{"compound": "Pd2Si3Y3", "space_group": "Cmcm", "method": "r2SCAN meta-GGA", "computed band gap [eV]": 0.00}
{"compound": "Ge2MnSc", "space_group": "Pbam", "method": "r2SCAN meta-GGA", "volume [Å³/atom]": 16.7}
{"compound": "GeNd2S", "space_group": "C2/c", "method": "r2SCAN meta-GGA", "volume [Å³/atom]": 26.2}
{"compound": "Cu3GaIn2Se6", "space_group": "C2", "system": "vanadium-for-copper substitution", "method": "the study of a defect (r²SCAN, along one configuration coordinate)", "width of the defect's emission band at half its height, at 300 K [eV]": 0.25, "defect's Huang-Rhys factor": 11.7}
{"compound": "CdN2Si", "space_group": "Pna21", "method": "the Wannier-Mott model (on r²SCAN's masses and permittivity)", "remark": "by the Wannier-Mott model", "computed binding energy of the exciton that the optical gap counts [eV]": 0.12}
{"compound": "Mg2O6SbSc", "space_group": "R3", "method": "r²SCAN+rVV10", "bulk modulus [GPa]": 175}
{"compound": "AcCaTl2", "space_group": "Fm-3m", "method": "r2SCAN meta-GGA", "mean energy of a set of vacancies [eV]": 0.82}
{"compound": "O24Sm11Y5", "space_group": "P1", "method": "r2SCAN meta-GGA", "remark": "4f moments left out", "magnetic moment [μB/atom]": 0.00}
{"compound": "Cd2CuGaTe4", "space_group": "I-4", "system": "neutral missing copper atom (v_Cu)", "method": "r2SCAN meta-GGA", "change of the net moment by a vacancy [μB]": 0.00}
{"compound": "Ir2Ru", "space_group": "Immm", "method": "r2SCAN meta-GGA", "magnetic moment [μB/atom]": 0.00}
{"compound": "Ag16F56Ga8Mg7Sn", "space_group": "C2/m", "method": "r2SCAN meta-GGA", "density [g/cm³]": 5.24, "energy above competing phases [meV/atom]": 33, "cohesive energy [eV/atom]": 4.01}
{"compound": "Co2TaGa", "space_group": "Fm-3m", "system": "(111) surface", "method": "r²SCAN+rVV10", "work function [eV]": 4.81}